Simulation summary

Si(001)-(2×1) surface terminated with hydrogen except at the reaction site, band of the Ge-N stretch of NH2 bonded to Ge (mixed with the wag of NH2 bonded to Ge; one mode per cell) at the reacting site after the step NH3(g) → NH2* + H* (at the two atoms of one dimer (bare Ge and bare Ge)), 2.4 nm² per periodic cell; DFT (PBEsol) (remark: not checked against measurements; the product may have lower forms; rough, from few k-points); infrared intensity (per cell, summed over both in-plane directions) 61 km/mol
(10-10) surface of GaN with one NH2 group bonded to each outermost gallium and one hydrogen atom to each outermost nitrogen, band of the symmetric N-H stretch of weakly hydrogen-bonded NH2 bonded to Ga (one mode per cell) at the reacting site after the step N-H* + HfCl4 → N-HfCl3* + HCl, 1.0 nm² per periodic cell; r2SCAN+rVV10 (remark: not checked against measurements; the product may have lower forms); infrared intensity (per cell, field normal to the surface) 7.4 km/mol